Simulation summary

S at the Σ9 (221)[11̄0] symmetric tilt boundary in body-centred cubic Mo, solute coverage of 1.12 nm⁻²; RPBE (remark: the same calculation in r2SCAN missed its lab check); segregation energy from its most stable site in bulk Mo (negative if bound) (most stable site): -2.38 eV